orthorhombic Ag2 Bi1 Mg2 Sb1 (Imma) by r²SCAN+D3(BJ) -> atomic volume 22.3 Å³ per atom